First-principles data

- Ta3V3RhNi (R3, no. 146): WC (remark: doubtful: it includes the strain energy of another functional's geometry) ΔE_mix vs. Pm-3 V6RhNi and Pm-3 Ta6RhNi 20.82 meV per atom